We ran DFT (r2SCAN) on CeCr2IO8 [#65] and found that its sizes of spin moments (with spin-orbit coupling, Cr) is 2.37 μB.